Computed values

r²SCAN gives a Ga atom (bonded to 4 O; 3.53 Å from the defect) at interstitial H (charge -1; as H on metal; nearest metals Zn at 1.6 Å, Zn at 1.9 Å, In at 2.5 Å, Zn at 2.7 Å and In at 2.8 Å) in amorphous InGaZnO<sub>4</sub> generated with a cooling rate of 3 K/ps (remark: not checked against measurements; a learned potential made the glass; usually not the lowest form at this charge; includes a lasting rearrangement of the glass; without the cell's charged background, about 0.2 eV higher per unit of positive charge; with the core hole its sign may differ) an initial-state gallium 1s core-electron binding energy minus its mean value in the film without defects of -0.26 eV and an initial-state contribution to the Ga 1s binding energy shift, referenced to the same atom with no defect present of 0.00 eV.